Computed values

TASK gives Sr$_2$Sn$_3$O$_8$ (C2/m) a computed band gap of 4.26 eV.

optB86b-vdW predicts that Hf4CB (I41md) has a density of electronic states g(E) within roughly 0.4 eV on either side of the Fermi level of 0.744 states/eV per atom.

DFT (r2SCAN) gives Co$_3$CuAl$_4$ (P2/m) (uniaxial strain ε = +3.6% along [001]) an atomic volume of 12.1 A^3/atom.

DFT (r2SCAN) predicts that GeSi$_5$ (P2/c) (+2% isotropic strain within the (001) plane) has a computed smallest direct gap of 0.425 eV.

r²SCANh predicts that Al$_7$PSb$_6$ (I$\bar{4}$m2) (uniaxial strain ε = +1.5% along [100]) has a computed smallest direct gap of 1.520 eV.

PET-OMAD-S (machine-learned potential) predicts that Hf2Ti2In (Pmmm) (-2% biaxial strain in the (001) plane) has an atomic volume of 19.2 A^3/atom.

hybrid DFT (HSE06) gives MgHg$_4$Se$_2$Te$_3$ (I$\bar{4}$m2) a computed band gap of 0.46 eV.

DFT (r2SCAN) predicts that Rb$_3$VSeTe$_3$ (R3m) (lattice parameters set to Rb$_3$NbSeTe$_3$ values) has an orientationally averaged effective hole mass (harmonic average) of 0.880 m_e, a C$_{11}$ of 14.49 GPa, a C$_{12}$ of 8.37 GPa, a C$_{13}$ of 7.79 GPa and a C$_{33}$ of 21.70 GPa.